Relaxed structures from a DFT study of these cases:
- H2O adsorbed on a full inhibitor layer of benzenethiol (bound by PhSH → C6H5S* + ½ H2; 1.9 per nm²) on bare Ru(0001)
- the reaction C6H5S* + H2O → PhSH + OH* at a full inhibitor layer of benzenethiol (bound by PhSH → C6H5S* + ½ H2; 1.9 per nm²) on bare Ru(0001)

They can include metastable forms and reference structures, such as a clean host or a free molecule. Learned potentials proposed many of the starting structures, and made any amorphous part.

A slab (C18H17ORu100S3), relaxed in r2SCAN+rVV10 with the first 50 atoms held:
139
Lattice="13.485 0 0 -6.7425 11.6784 0 0 0 25" pbc="T T F"
Ru 0 1.557 6
Ru 2.697 1.557 6
Ru 5.394 1.557 6
Ru 8.091 1.557 6
Ru 10.788 1.557 6
Ru -1.349 3.893 6
Ru 1.348 3.893 6
Ru 4.045 3.893 6
Ru 6.742 3.893 6
Ru 9.439 3.893 6
Ru -2.697 6.229 6
Ru 0 6.229 6
Ru 2.697 6.229 6
Ru 5.394 6.229 6
Ru 8.091 6.229 6
Ru -4.046 8.564 6
Ru -1.349 8.564 6
Ru 1.348 8.564 6
Ru 4.045 8.564 6
Ru 6.742 8.564 6
Ru -5.394 10.9 6
Ru -2.697 10.9 6
Ru 0 10.9 6
Ru 2.697 10.9 6
Ru 5.394 10.9 6
Ru 1.348 0.779 8.126
Ru 4.045 0.779 8.126
Ru 6.742 0.779 8.126
Ru 9.439 0.779 8.126
Ru 12.136 0.779 8.126
Ru 0 3.114 8.126
Ru 2.697 3.114 8.126
Ru 5.394 3.114 8.126
Ru 8.091 3.114 8.126
Ru 10.788 3.114 8.126
Ru -1.349 5.45 8.126
Ru 1.348 5.45 8.126
Ru 4.045 5.45 8.126
Ru 6.742 5.45 8.126
Ru 9.439 5.45 8.126
Ru -2.697 7.786 8.126
Ru 0 7.786 8.126
Ru 2.697 7.786 8.126
Ru 5.394 7.786 8.126
Ru 8.091 7.786 8.126
Ru -4.046 10.121 8.126
Ru -1.349 10.121 8.126
Ru 1.348 10.121 8.126
Ru 4.045 10.121 8.126
Ru 6.742 10.121 8.126
Ru 8.098 1.548 10.246
Ru -0.019 1.568 10.227
Ru 2.708 1.563 10.22
Ru 5.4 1.569 10.246
Ru 10.778 1.555 10.249
Ru 9.44 3.88 10.22
Ru -2.676 6.238 10.226
Ru 2.695 6.207 10.227
Ru 8.074 6.24 10.239
Ru 1.338 8.57 10.218
Ru 4.063 8.573 10.239
Ru -5.394 10.879 10.237
Ru -0.012 10.901 10.245
Ru -1.353 3.89 10.271
Ru 1.357 3.889 10.273
Ru 4.053 3.882 10.254
Ru 6.745 3.89 10.277
Ru 0.005 6.233 10.271
Ru 5.394 6.234 10.271
Ru -4.049 8.558 10.271
Ru -1.344 8.573 10.251
Ru 6.745 8.563 10.255
Ru -2.697 10.901 10.274
Ru 2.697 10.897 10.275
Ru 5.4 10.897 10.271
Ru 12.131 0.728 12.349
Ru 1.335 0.769 12.256
Ru 6.745 0.779 12.283
Ru 9.427 0.769 12.294
Ru -0.003 3.143 12.304
Ru 2.703 3.133 12.35
Ru 5.412 3.102 12.3
Ru 10.811 3.098 12.347
Ru -1.316 5.434 12.304
Ru 1.327 5.429 12.309
Ru 6.735 5.437 12.31
Ru 4.097 5.464 12.348
Ru 9.446 5.464 12.254
Ru 5.407 7.74 12.347
Ru -2.733 7.817 12.347
Ru -0.022 7.772 12.349
Ru 2.71 7.775 12.256
Ru -4.026 10.119 12.31
Ru -1.348 10.136 12.294
Ru 4.039 10.137 12.311
Ru 6.698 10.136 12.348
Ru 4.084 0.77 12.367
Ru 8.074 3.086 12.364
Ru 8.131 7.81 12.354
Ru 1.337 10.153 12.361
C 1.29 2.141 14.33
C 8.207 4.849 14.338
C 10.679 4.816 14.328
S 4.367 6.822 14.312
C 1.538 7.029 14.331
S -4.021 7.38 14.319
C 2.797 9.161 14.343
S 6.394 11.502 14.319
C -4.274 11.646 14.339
C 1.233 0.703 14.355
C 9.453 5.569 14.352
C 2.799 7.723 14.358
C 3.735 0.644 14.507
C 3.762 2.074 14.496
C 9.414 2.694 14.491
C 2.546 2.84 14.49
C 8.177 3.414 14.508
C 10.677 3.378 14.488
C 0.292 7.746 14.489
C 0.324 9.182 14.485
C 1.565 9.899 14.502
H 0.369 2.689 14.564
H -1.877 5.351 14.562
H 7.297 5.403 14.593
H 1.543 5.958 14.568
H 3.737 9.668 14.594
H -4.324 10.577 14.583
H 9.41 1.656 14.816
H 4.659 2.575 14.849
H -0.573 9.702 14.81
H 4.557 0.104 14.961
H 11.528 2.895 14.953
H 7.301 2.978 14.971
H 2.553 3.81 14.975
H -0.55 7.25 14.956
H 1.601 10.881 14.96
H 4.983 5.018 15.668
O 5.406 4.301 16.166
H 5.685 4.716 16.987

A slab (C18H15Ru100S3), relaxed in r2SCAN+rVV10 with the first 50 atoms held:
136
Lattice="13.485 0 0 -6.7425 11.6784 0 0 0 25" pbc="T T F"
Ru 0 1.557 6
Ru 2.697 1.557 6
Ru 5.394 1.557 6
Ru 8.091 1.557 6
Ru 10.788 1.557 6
Ru -1.349 3.893 6
Ru 1.348 3.893 6
Ru 4.045 3.893 6
Ru 6.742 3.893 6
Ru 9.439 3.893 6
Ru -2.697 6.229 6
Ru 0 6.229 6
Ru 2.697 6.229 6
Ru 5.394 6.229 6
Ru 8.091 6.229 6
Ru -4.046 8.564 6
Ru -1.349 8.564 6
Ru 1.348 8.564 6
Ru 4.045 8.564 6
Ru 6.742 8.564 6
Ru -5.394 10.9 6
Ru -2.697 10.9 6
Ru 0 10.9 6
Ru 2.697 10.9 6
Ru 5.394 10.9 6
Ru 1.348 0.779 8.126
Ru 4.045 0.779 8.126
Ru 6.742 0.779 8.126
Ru 9.439 0.779 8.126
Ru 12.136 0.779 8.126
Ru 0 3.114 8.126
Ru 2.697 3.114 8.126
Ru 5.394 3.114 8.126
Ru 8.091 3.114 8.126
Ru 10.788 3.114 8.126
Ru -1.349 5.45 8.126
Ru 1.348 5.45 8.126
Ru 4.045 5.45 8.126
Ru 6.742 5.45 8.126
Ru 9.439 5.45 8.126
Ru -2.697 7.786 8.126
Ru 0 7.786 8.126
Ru 2.697 7.786 8.126
Ru 5.394 7.786 8.126
Ru 8.091 7.786 8.126
Ru -4.046 10.121 8.126
Ru -1.349 10.121 8.126
Ru 1.348 10.121 8.126
Ru 4.045 10.121 8.126
Ru 6.742 10.121 8.126
Ru 8.098 1.547 10.245
Ru -0.019 1.569 10.227
Ru 2.708 1.563 10.219
Ru 5.4 1.568 10.245
Ru 10.778 1.555 10.249
Ru 9.44 3.881 10.22
Ru -2.677 6.238 10.227
Ru 2.696 6.207 10.227
Ru 8.075 6.24 10.239
Ru 1.339 8.571 10.219
Ru 4.064 8.573 10.24
Ru -5.394 10.879 10.238
Ru -0.011 10.901 10.244
Ru -1.353 3.891 10.271
Ru 1.357 3.889 10.273
Ru 4.054 3.882 10.251
Ru 6.745 3.891 10.276
Ru 0.004 6.234 10.272
Ru 5.394 6.235 10.271
Ru -4.049 8.559 10.271
Ru -1.344 8.573 10.251
Ru 6.744 8.563 10.254
Ru -2.697 10.901 10.274
Ru 2.697 10.897 10.275
Ru 5.402 10.897 10.272
Ru 12.131 0.728 12.349
Ru 1.336 0.771 12.254
Ru 6.745 0.779 12.283
Ru 9.427 0.769 12.294
Ru -0.002 3.144 12.305
Ru 2.704 3.138 12.35
Ru 5.413 3.104 12.296
Ru 10.811 3.099 12.347
Ru -1.316 5.435 12.304
Ru 1.326 5.431 12.308
Ru 6.735 5.436 12.31
Ru 4.098 5.465 12.347
Ru 9.446 5.466 12.259
Ru -2.733 7.818 12.348
Ru -0.02 7.774 12.347
Ru 2.713 7.775 12.258
Ru -4.026 10.119 12.31
Ru -1.347 10.137 12.294
Ru 4.041 10.136 12.312
Ru 6.701 10.136 12.35
Ru 4.081 0.77 12.363
Ru 8.074 3.085 12.365
Ru 5.405 7.738 12.35
Ru 8.131 7.813 12.353
Ru 1.337 10.153 12.364
C 1.276 2.158 14.326
C 10.669 4.827 14.33
C 8.196 4.868 14.341
S 4.373 6.793 14.32
C 1.546 7.031 14.329
S -4.023 7.394 14.32
C 2.819 9.151 14.342
S 6.406 11.504 14.318
C -4.259 11.676 14.337
C 1.238 0.719 14.353
C 9.445 5.583 14.358
C 2.814 7.712 14.357
C 3.742 0.691 14.504
C 3.744 2.123 14.497
C 9.4 2.707 14.485
C 2.522 2.874 14.491
C 8.165 3.432 14.505
C 10.665 3.389 14.486
C 0.303 7.755 14.486
C 0.345 9.191 14.484
C 1.591 9.898 14.503
H 0.347 2.693 14.562
H -1.886 5.361 14.564
H 7.29 5.435 14.591
H 1.541 5.96 14.565
H 3.763 9.652 14.59
H -4.295 10.608 14.587
H 9.392 1.67 14.814
H 4.645 2.637 14.825
H -0.548 9.717 14.813
H 4.572 0.164 14.959
H 11.511 2.906 14.962
H 7.294 2.979 14.963
H 2.514 3.853 14.955
H -0.54 7.265 14.959
H 1.636 10.879 14.961

A slab (C18H15Ru100S3), relaxed in r2SCAN+rVV10 with the first 50 atoms held:
136
Lattice="13.485 0 0 -6.7425 11.6784 0 0 0 25" pbc="T T F"
Ru 0 1.557 6
Ru 2.697 1.557 6
Ru 5.394 1.557 6
Ru 8.091 1.557 6
Ru 10.788 1.557 6
Ru -1.349 3.893 6
Ru 1.348 3.893 6
Ru 4.045 3.893 6
Ru 6.742 3.893 6
Ru 9.439 3.893 6
Ru -2.697 6.229 6
Ru 0 6.229 6
Ru 2.697 6.229 6
Ru 5.394 6.229 6
Ru 8.091 6.229 6
Ru -4.046 8.564 6
Ru -1.349 8.564 6
Ru 1.348 8.564 6
Ru 4.045 8.564 6
Ru 6.742 8.564 6
Ru -5.394 10.9 6
Ru -2.697 10.9 6
Ru 0 10.9 6
Ru 2.697 10.9 6
Ru 5.394 10.9 6
Ru 1.348 0.779 8.126
Ru 4.045 0.779 8.126
Ru 6.742 0.779 8.126
Ru 9.439 0.779 8.126
Ru 12.136 0.779 8.126
Ru 0 3.114 8.126
Ru 2.697 3.114 8.126
Ru 5.394 3.114 8.126
Ru 8.091 3.114 8.126
Ru 10.788 3.114 8.126
Ru -1.349 5.45 8.126
Ru 1.348 5.45 8.126
Ru 4.045 5.45 8.126
Ru 6.742 5.45 8.126
Ru 9.439 5.45 8.126
Ru -2.697 7.786 8.126
Ru 0 7.786 8.126
Ru 2.697 7.786 8.126
Ru 5.394 7.786 8.126
Ru 8.091 7.786 8.126
Ru -4.046 10.121 8.126
Ru -1.349 10.121 8.126
Ru 1.348 10.121 8.126
Ru 4.045 10.121 8.126
Ru 6.742 10.121 8.126
Ru -0.018 1.574 10.225
Ru 2.718 1.569 10.216
Ru 5.403 1.566 10.242
Ru 9.439 3.882 10.224
Ru -2.676 6.24 10.224
Ru 0.002 6.228 10.249
Ru 2.701 6.216 10.219
Ru 5.398 6.234 10.249
Ru 8.073 6.238 10.236
Ru 4.051 8.56 10.242
Ru -5.386 10.878 10.235
Ru -0.008 10.898 10.235
Ru 8.1 1.548 10.253
Ru 10.776 1.553 10.251
Ru -1.356 3.89 10.267
Ru 1.353 3.887 10.274
Ru 4.055 3.886 10.258
Ru 6.752 3.897 10.28
Ru -4.046 8.562 10.269
Ru -1.337 8.569 10.253
Ru 1.344 8.571 10.252
Ru 6.735 8.556 10.268
Ru -2.691 10.901 10.278
Ru 2.688 10.904 10.267
Ru 5.405 10.906 10.255
Ru 1.351 0.783 12.234
Ru 6.758 0.771 12.281
Ru 9.432 0.768 12.303
Ru 12.155 0.751 12.339
Ru -0.004 3.14 12.303
Ru 5.41 3.121 12.299
Ru -1.324 5.429 12.295
Ru 4.083 5.446 12.279
Ru 1.332 5.452 12.281
Ru 6.68 5.472 12.317
Ru 9.443 5.469 12.258
Ru -2.739 7.822 12.339
Ru 2.69 7.76 12.334
Ru -4.017 10.121 12.307
Ru -1.324 10.131 12.288
Ru 4.076 10.118 12.297
Ru 6.745 10.163 12.328
Ru 4.087 0.775 12.355
Ru 8.073 3.092 12.36
Ru 10.811 3.097 12.35
Ru 2.709 3.154 12.355
Ru -0.013 7.75 12.398
Ru 5.36 7.787 12.387
Ru 8.134 7.807 12.354
Ru 1.332 10.142 12.417
C 2.537 0.06 14.343
C 1.289 0.775 14.338
C 1.315 2.216 14.322
C 10.677 4.834 14.335
C 8.206 4.85 14.34
S -4.037 7.386 14.32
S 4.556 8.949 14.333
S 6.473 11.555 14.31
C 9.445 5.577 14.358
C 2.805 8.591 14.383
C 3.789 0.759 14.504
C 3.78 2.194 14.492
C 9.43 2.702 14.488
C 2.553 2.935 14.503
C 8.185 3.414 14.501
C 10.686 3.397 14.494
C 0.844 7.084 14.481
C 2.288 7.269 14.457
C -0.04 8.202 14.545
C 0.512 9.542 14.548
C 1.916 9.75 14.499
H 0.382 2.741 14.566
H -1.887 5.381 14.572
H 7.291 5.409 14.575
H -4.237 10.672 14.598
H 9.43 1.664 14.812
H 4.683 2.712 14.809
H 0.472 6.12 14.82
H 2.929 6.459 14.791
H -1.041 8.064 14.938
H -0.114 10.34 14.934
H 2.341 10.654 14.92
H 4.624 0.242 14.96
H 11.54 2.918 14.958
H 7.32 2.953 14.961
H 2.533 3.917 14.961

A slab (C12H11ORu100S2), relaxed in r2SCAN+rVV10 with the first 50 atoms held:
126
Lattice="13.485 0 0 -6.7425 11.6784 0 0 0 25" pbc="T T F"
Ru 0 1.557 6
Ru 2.697 1.557 6
Ru 5.394 1.557 6
Ru 8.091 1.557 6
Ru 10.788 1.557 6
Ru -1.349 3.893 6
Ru 1.348 3.893 6
Ru 4.045 3.893 6
Ru 6.742 3.893 6
Ru 9.439 3.893 6
Ru -2.697 6.229 6
Ru 0 6.229 6
Ru 2.697 6.229 6
Ru 5.394 6.229 6
Ru 8.091 6.229 6
Ru -4.046 8.564 6
Ru -1.349 8.564 6
Ru 1.348 8.564 6
Ru 4.045 8.564 6
Ru 6.742 8.564 6
Ru -5.394 10.9 6
Ru -2.697 10.9 6
Ru 0 10.9 6
Ru 2.697 10.9 6
Ru 5.394 10.9 6
Ru 1.348 0.779 8.126
Ru 4.045 0.779 8.126
Ru 6.742 0.779 8.126
Ru 9.439 0.779 8.126
Ru 12.136 0.779 8.126
Ru 0 3.114 8.126
Ru 2.697 3.114 8.126
Ru 5.394 3.114 8.126
Ru 8.091 3.114 8.126
Ru 10.788 3.114 8.126
Ru -1.349 5.45 8.126
Ru 1.348 5.45 8.126
Ru 4.045 5.45 8.126
Ru 6.742 5.45 8.126
Ru 9.439 5.45 8.126
Ru -2.697 7.786 8.126
Ru 0 7.786 8.126
Ru 2.697 7.786 8.126
Ru 5.394 7.786 8.126
Ru 8.091 7.786 8.126
Ru -4.046 10.121 8.126
Ru -1.349 10.121 8.126
Ru 1.348 10.121 8.126
Ru 4.045 10.121 8.126
Ru 6.742 10.121 8.126
Ru -0.026 1.571 10.217
Ru 2.719 1.561 10.222
Ru 10.777 1.556 10.247
Ru 4.034 3.89 10.239
Ru 9.443 3.885 10.228
Ru -2.674 6.241 10.237
Ru -1.337 8.569 10.246
Ru 6.738 8.556 10.236
Ru -5.386 10.87 10.232
Ru 5.406 1.562 10.255
Ru 8.1 1.551 10.259
Ru -1.355 3.9 10.274
Ru 1.351 3.893 10.25
Ru 6.754 3.893 10.259
Ru 0.001 6.236 10.265
Ru 2.69 6.231 10.254
Ru 5.383 6.242 10.255
Ru 8.08 6.24 10.257
Ru -4.044 8.579 10.259
Ru 1.353 8.561 10.259
Ru 4.04 8.563 10.256
Ru -2.695 10.894 10.253
Ru -0.002 10.902 10.255
Ru 2.698 10.903 10.264
Ru 5.394 10.903 10.252
Ru 1.315 0.791 12.238
Ru 6.763 0.75 12.295
Ru 9.425 0.734 12.306
Ru 12.136 0.723 12.348
Ru -0.003 3.132 12.291
Ru 2.689 3.089 12.336
Ru 5.392 3.159 12.296
Ru 4.078 5.43 12.325
Ru -1.283 5.465 12.322
Ru 1.341 5.465 12.301
Ru 6.72 5.497 12.282
Ru 9.456 5.471 12.265
Ru 0.017 7.782 12.307
Ru 2.703 7.779 12.305
Ru 5.381 7.803 12.296
Ru 8.123 7.812 12.349
Ru -1.31 10.106 12.296
Ru 1.337 10.122 12.306
Ru 4.004 10.1 12.303
Ru 6.676 10.112 12.33
Ru 4.106 0.787 12.378
Ru 8.094 3.094 12.352
Ru 10.813 3.097 12.352
Ru -2.71 7.836 12.355
Ru -4.04 10.185 12.373
O 5.135 4.53 13.973
C 1.23 0.423 14.336
C 1.397 1.839 14.337
C -2.77 4.834 14.337
S -4.021 7.38 14.299
S 6.318 11.389 14.311
C 2.702 2.466 14.438
C 8.246 4.835 14.367
C 9.479 5.568 14.368
C -4.365 11.194 14.404
C 3.679 0.141 14.542
C 3.843 1.548 14.511
C 9.478 2.693 14.487
C 8.228 3.399 14.498
C 10.725 3.397 14.497
H 0.519 2.452 14.57
H -1.847 5.385 14.566
H 7.332 5.381 14.603
H 4.503 4.324 14.672
H 9.481 1.65 14.799
H 4.783 1.944 14.879
H 7.357 2.931 14.942
H 11.59 2.922 14.945
H -4.526 10.242 14.91
H -2.248 11.207 14.911
H 2.74 3.371 15.043

A slab (C12H11ORu100S2), relaxed in r2SCAN+rVV10 with the first 50 atoms held:
126
Lattice="13.485 0 0 -6.7425 11.6784 0 0 0 25" pbc="T T F"
Ru 0 1.557 6
Ru 2.697 1.557 6
Ru 5.394 1.557 6
Ru 8.091 1.557 6
Ru 10.788 1.557 6
Ru -1.348 3.893 6
Ru 1.348 3.893 6
Ru 4.045 3.893 6
Ru 6.742 3.893 6
Ru 9.44 3.893 6
Ru -2.697 6.228 6
Ru 0 6.228 6
Ru 2.697 6.228 6
Ru 5.394 6.228 6
Ru 8.091 6.228 6
Ru -4.045 8.564 6
Ru -1.348 8.564 6
Ru 1.348 8.564 6
Ru 4.045 8.564 6
Ru 6.742 8.564 6
Ru -5.394 10.9 6
Ru -2.697 10.9 6
Ru 0 10.9 6
Ru 2.697 10.9 6
Ru 5.394 10.9 6
Ru 1.348 0.779 8.126
Ru 4.045 0.779 8.126
Ru 6.742 0.779 8.126
Ru 9.44 0.779 8.126
Ru 12.136 0.779 8.126
Ru 0 3.114 8.126
Ru 2.697 3.114 8.126
Ru 5.394 3.114 8.126
Ru 8.091 3.114 8.126
Ru 10.788 3.114 8.126
Ru -1.348 5.45 8.126
Ru 1.348 5.45 8.126
Ru 4.045 5.45 8.126
Ru 6.742 5.45 8.126
Ru 9.44 5.45 8.126
Ru -2.697 7.786 8.126
Ru 0 7.786 8.126
Ru 2.697 7.786 8.126
Ru 5.394 7.786 8.126
Ru 8.091 7.786 8.126
Ru -4.045 10.121 8.126
Ru -1.348 10.121 8.126
Ru 1.348 10.121 8.126
Ru 4.045 10.121 8.126
Ru 6.742 10.121 8.126
Ru -0.019 1.567 10.223
Ru 2.714 1.562 10.217
Ru 5.4 1.555 10.249
Ru 10.779 1.553 10.247
Ru 4.041 3.894 10.244
Ru 9.44 3.88 10.23
Ru -2.677 6.236 10.237
Ru 2.685 6.226 10.245
Ru -1.339 8.566 10.245
Ru 6.74 8.559 10.242
Ru -5.39 10.873 10.232
Ru -0.004 10.897 10.25
Ru 8.099 1.549 10.263
Ru -1.352 3.892 10.266
Ru 1.35 3.889 10.257
Ru 6.758 3.897 10.277
Ru 0.001 6.232 10.262
Ru 5.389 6.236 10.254
Ru 8.075 6.232 10.261
Ru -4.048 8.56 10.274
Ru 1.352 8.56 10.254
Ru 4.038 8.563 10.253
Ru -2.695 10.893 10.262
Ru 2.699 10.902 10.264
Ru 5.4 10.899 10.258
Ru 1.346 0.767 12.241
Ru 6.757 0.735 12.296
Ru 9.431 0.731 12.307
Ru 12.143 0.726 12.344
Ru 0.006 3.138 12.301
Ru 2.694 3.135 12.339
Ru 5.408 3.071 12.272
Ru -1.282 5.45 12.317
Ru 1.341 5.479 12.296
Ru 4.071 5.468 12.315
Ru 6.634 5.476 12.344
Ru 9.45 5.457 12.26
Ru 0.013 7.782 12.304
Ru 2.69 7.792 12.299
Ru 5.386 7.828 12.282
Ru -4.026 10.112 12.314
Ru -1.309 10.099 12.296
Ru 1.351 10.113 12.305
Ru 4.007 10.103 12.306
Ru 4.081 0.753 12.366
Ru 8.075 3.084 12.36
Ru 10.822 3.091 12.355
Ru -2.71 7.817 12.36
Ru 8.119 7.802 12.366
Ru 6.696 10.128 12.359
O 5.24 5.278 14.063
C 2.516 0.023 14.347
C 1.27 0.743 14.34
C 1.31 2.184 14.318
C -2.728 4.787 14.327
S -4.01 7.322 14.304
S 6.436 11.525 14.31
C 8.29 4.764 14.42
C 9.512 5.507 14.364
C 3.773 0.714 14.513
C 3.78 2.147 14.481
C 9.542 2.633 14.47
C 2.556 2.897 14.482
C 8.285 3.33 14.515
C 10.779 3.353 14.498
H 0.386 2.724 14.559
H -1.808 5.347 14.551
H 5.163 6.101 14.566
H -4.262 10.633 14.594
H 7.386 5.292 14.699
H 9.559 1.587 14.771
H 4.682 2.669 14.793
H 11.649 2.879 14.937
H 2.548 3.889 14.92
H 4.606 0.186 14.962
H 7.436 2.844 14.983

A slab (C18H15Ru100S3), relaxed in r2SCAN+rVV10 with the first 50 atoms held:
136
Lattice="13.485 0 0 -6.7425 11.6784 0 0 0 25" pbc="T T F"
Ru 0 1.557 6
Ru 2.697 1.557 6
Ru 5.394 1.557 6
Ru 8.091 1.557 6
Ru 10.788 1.557 6
Ru -1.349 3.893 6
Ru 1.348 3.893 6
Ru 4.045 3.893 6
Ru 6.742 3.893 6
Ru 9.439 3.893 6
Ru -2.697 6.229 6
Ru 0 6.229 6
Ru 2.697 6.229 6
Ru 5.394 6.229 6
Ru 8.091 6.229 6
Ru -4.046 8.564 6
Ru -1.349 8.564 6
Ru 1.348 8.564 6
Ru 4.045 8.564 6
Ru 6.742 8.564 6
Ru -5.394 10.9 6
Ru -2.697 10.9 6
Ru 0 10.9 6
Ru 2.697 10.9 6
Ru 5.394 10.9 6
Ru 1.348 0.779 8.126
Ru 4.045 0.779 8.126
Ru 6.742 0.779 8.126
Ru 9.439 0.779 8.126
Ru 12.136 0.779 8.126
Ru 0 3.114 8.126
Ru 2.697 3.114 8.126
Ru 5.394 3.114 8.126
Ru 8.091 3.114 8.126
Ru 10.788 3.114 8.126
Ru -1.349 5.45 8.126
Ru 1.348 5.45 8.126
Ru 4.045 5.45 8.126
Ru 6.742 5.45 8.126
Ru 9.439 5.45 8.126
Ru -2.697 7.786 8.126
Ru 0 7.786 8.126
Ru 2.697 7.786 8.126
Ru 5.394 7.786 8.126
Ru 8.091 7.786 8.126
Ru -4.046 10.121 8.126
Ru -1.349 10.121 8.126
Ru 1.348 10.121 8.126
Ru 4.045 10.121 8.126
Ru 6.742 10.121 8.126
Ru 8.094 1.547 10.243
Ru -0.013 1.559 10.218
Ru 5.397 1.565 10.235
Ru 1.353 3.894 10.25
Ru 9.44 3.869 10.216
Ru -2.673 6.233 10.224
Ru 2.697 6.205 10.224
Ru 8.07 6.234 10.235
Ru 1.339 8.571 10.222
Ru 4.064 8.575 10.237
Ru -5.399 10.897 10.241
Ru 5.398 10.894 10.248
Ru 2.704 1.558 10.252
Ru 10.781 1.552 10.257
Ru -1.352 3.894 10.271
Ru 4.046 3.879 10.252
Ru 6.743 3.886 10.277
Ru 0.004 6.236 10.268
Ru 5.394 6.231 10.269
Ru -4.044 8.552 10.255
Ru -1.345 8.575 10.252
Ru 6.741 8.575 10.268
Ru -2.687 10.905 10.264
Ru -0.012 10.898 10.252
Ru 2.698 10.889 10.28
Ru 9.447 5.445 12.237
Ru 12.121 0.749 12.278
Ru 1.332 0.797 12.332
Ru 6.731 0.769 12.281
Ru 9.445 0.761 12.297
Ru 0.017 3.128 12.278
Ru 5.399 3.089 12.288
Ru -1.32 5.437 12.302
Ru 1.323 5.44 12.298
Ru 6.732 5.427 12.306
Ru 4.103 5.466 12.337
Ru -2.724 7.784 12.338
Ru 2.718 7.774 12.258
Ru 8.133 7.761 12.33
Ru -4.06 10.097 12.295
Ru -1.352 10.133 12.303
Ru 4.098 10.161 12.319
Ru 4.076 0.781 12.418
Ru 2.68 3.144 12.397
Ru 8.074 3.077 12.358
Ru 10.823 3.086 12.35
Ru 5.399 7.736 12.351
Ru -0.021 7.777 12.351
Ru 1.343 10.149 12.357
Ru 6.763 10.151 12.39
C 8.223 4.785 14.342
C 10.702 4.763 14.327
C 9.468 5.507 14.341
S 4.375 6.804 14.319
C 1.55 7.018 14.331
S -4.014 7.305 14.311
C 2.804 9.149 14.336
S -5.311 10.263 14.331
C 1.997 0.28 14.383
C 2.811 7.712 14.356
C 3.445 0.47 14.499
C 1.111 1.389 14.458
C 3.967 1.79 14.549
C 9.447 2.64 14.491
C 1.672 2.732 14.483
C 3.082 2.939 14.545
C 10.705 3.33 14.499
C 8.203 3.352 14.506
C 0.304 7.733 14.495
C 0.333 9.166 14.494
C 1.572 9.887 14.499
H -1.862 5.308 14.568
H 7.317 5.347 14.6
H 1.562 5.948 14.57
H 3.747 9.66 14.573
H 0.089 1.238 14.791
H 9.444 1.599 14.808
H 1.022 3.535 14.82
H -0.564 9.687 14.82
H 4.971 1.933 14.934
H 3.462 3.874 14.937
H -2.727 11.329 14.922
H 7.336 2.888 14.96
H 11.564 2.856 14.96
H -0.542 7.233 14.953
H 1.608 10.869 14.954

A slab (C12H11ORu100S2), relaxed in r2SCAN+rVV10 with the first 50 atoms held:
126
Lattice="13.485 0 0 -6.7425 11.6784 0 0 0 25" pbc="T T F"
Ru 0 1.557 6
Ru 2.697 1.557 6
Ru 5.394 1.557 6
Ru 8.091 1.557 6
Ru 10.788 1.557 6
Ru -1.349 3.893 6
Ru 1.348 3.893 6
Ru 4.045 3.893 6
Ru 6.742 3.893 6
Ru 9.439 3.893 6
Ru -2.697 6.229 6
Ru 0 6.229 6
Ru 2.697 6.229 6
Ru 5.394 6.229 6
Ru 8.091 6.229 6
Ru -4.046 8.564 6
Ru -1.349 8.564 6
Ru 1.348 8.564 6
Ru 4.045 8.564 6
Ru 6.742 8.564 6
Ru -5.394 10.9 6
Ru -2.697 10.9 6
Ru 0 10.9 6
Ru 2.697 10.9 6
Ru 5.394 10.9 6
Ru 1.348 0.779 8.126
Ru 4.045 0.779 8.126
Ru 6.742 0.779 8.126
Ru 9.439 0.779 8.126
Ru 12.136 0.779 8.126
Ru 0 3.114 8.126
Ru 2.697 3.114 8.126
Ru 5.394 3.114 8.126
Ru 8.091 3.114 8.126
Ru 10.788 3.114 8.126
Ru -1.349 5.45 8.126
Ru 1.348 5.45 8.126
Ru 4.045 5.45 8.126
Ru 6.742 5.45 8.126
Ru 9.439 5.45 8.126
Ru -2.697 7.786 8.126
Ru 0 7.786 8.126
Ru 2.697 7.786 8.126
Ru 5.394 7.786 8.126
Ru 8.091 7.786 8.126
Ru -4.046 10.121 8.126
Ru -1.349 10.121 8.126
Ru 1.348 10.121 8.126
Ru 4.045 10.121 8.126
Ru 6.742 10.121 8.126
Ru 0.008 1.556 10.247
Ru 10.791 1.562 10.243
Ru 4.047 3.877 10.243
Ru 9.432 3.876 10.221
Ru -2.682 6.237 10.224
Ru 2.695 6.2 10.234
Ru 8.065 6.243 10.231
Ru -1.345 8.573 10.245
Ru 1.336 8.566 10.226
Ru 4.062 8.565 10.249
Ru 6.74 8.573 10.243
Ru 8.094 1.546 10.269
Ru 2.692 1.555 10.258
Ru 5.399 1.56 10.254
Ru -1.349 3.889 10.253
Ru 1.355 3.889 10.263
Ru 6.74 3.889 10.259
Ru 0.006 6.232 10.272
Ru 5.395 6.226 10.263
Ru -4.047 8.562 10.254
Ru -5.396 10.904 10.255
Ru -2.696 10.897 10.263
Ru -0.01 10.898 10.26
Ru 2.691 10.896 10.259
Ru 5.415 10.904 10.264
Ru 9.483 0.746 12.313
Ru 1.347 0.777 12.307
Ru 4.054 0.781 12.305
Ru 6.705 0.781 12.301
Ru 12.12 0.765 12.332
Ru 0.032 3.108 12.295
Ru 2.69 3.102 12.305
Ru 5.37 3.087 12.295
Ru 10.789 3.137 12.318
Ru -1.327 5.438 12.296
Ru 1.324 5.386 12.322
Ru 6.751 5.421 12.321
Ru 9.44 5.475 12.255
Ru -2.739 7.818 12.341
Ru 2.708 7.763 12.262
Ru 8.124 7.844 12.346
Ru 4.09 10.111 12.271
Ru 6.76 10.117 12.305
Ru -4.046 10.169 12.302
Ru -1.382 10.157 12.304
Ru 8.068 3.083 12.387
Ru 4.094 5.433 12.354
Ru 5.4 7.742 12.356
Ru -0.03 7.771 12.355
Ru 1.334 10.135 12.353
O 10.914 0.526 14.04
C 10.544 4.846 14.325
S 4.345 6.78 14.306
C 1.507 6.972 14.329
S -4.023 7.47 14.315
C 8.071 5.034 14.352
C 9.368 5.666 14.354
C 2.766 7.667 14.362
C 2.752 9.1 14.362
C 9.145 2.816 14.535
C 10.463 3.409 14.456
C 7.971 3.607 14.548
H -1.979 5.326 14.546
C 0.264 7.694 14.496
C 0.287 9.127 14.48
C 1.527 9.85 14.497
H 4.397 11.41 14.538
H 7.214 5.66 14.625
H 1.515 5.898 14.563
H 3.701 9.58 14.605
H -0.614 9.651 14.793
H 9.085 1.793 14.877
H 11.286 2.878 14.921
H 7.049 3.202 14.948
H -0.582 7.194 14.951
H 1.561 10.833 14.954
